DFT results

crystal, symmetry, system, functional, remark, result
FeSi-type BeAu, -, -, revTPSS, -, density of states N(E) averaged over approximately EF ± 0.4 eV 0.234 states/eV per atom
Na2PtC2, P-3m1, "(11-20) surface, 6.8 Å film", SCAN, doubtful: the gap is so narrow that the bands may be crossed or inverted, computed lowest direct bandgap 0.115 eV
TiGeSi, #43, -, BLYP, doubtful: it includes the strain energy of another functional's geometry, ΔEf -0.14 eV/atom
CoRu (10-10), #164, 9.2 Å slab, PBE, -, ⟨dNN⟩ 2.481 angstrom; distance between the top and bottom atomic planes of the slab 7.626 angstrom; separation of the closest pair of atoms 2.400 angstrom